Simulation summary

At the r2SCAN+rVV10 level, C3H6IN3S2 (C2/c) shows an energy spacing of the two uppermost valence bands of 0.02 eV.
At the r²SCAN level, DyHo2YN4 (P2/m) shows an energy spacing of the two uppermost valence bands of 0.00 eV.